Within vdW-DF2, ZrCl4 adsorbed on bare ZrN(100) (coverage 0.73 per nm², intact) is found to have a d<sub>min</sub>(Zr_ads-N_surf) of 2.18 Å.
Zr(NMe2)4 adsorbed on aminated monoclinic HfO2(001), with 3.8 bridging NH2 and 3.8 bridging OH per nm² (coverage 0.95 per nm², intact) was studied in r2SCAN+rVV10 (remark: partly dissociated, with a bond stretched by over 18%; the surface is metastable, as it has a lower form), where its d<sub>min</sub>(Zr_ads-N_surf) equals 2.80 Å, its d<sub>min</sub>(N_ads-Hf_surf) equals 2.38 Å, its d<sub>min</sub>(Zr_ads-O_surf) equals 2.14 Å, its largest-magnitude change in Zr-N bond length on adsorption (signed) equals 0.380 Å, its largest-magnitude change in C-N bond length on adsorption (signed) equals 0.028 Å and its largest-magnitude change in C-H bond length on adsorption (signed) equals -0.012 Å.